Compound  Case  Method  Remark  Bader effective charge of platinum in the ground state [e]  net Bader charge of the core-ionized platinum atom, core-hole charge included [e]
clean Pt(111) surface  surface Pt atom (bonded to H and 9 Pt; level with the adsorbate-free surface's top heavy atom; one of 6 alike) beside reacted B2H6 (split into B2H3 (on Pt) and 3 × H (on Pt)), adsorbate coverage of 0.94 per nm²  r2SCAN on r2SCAN+rVV10 geometries  other products may be lower  -0.04  0.03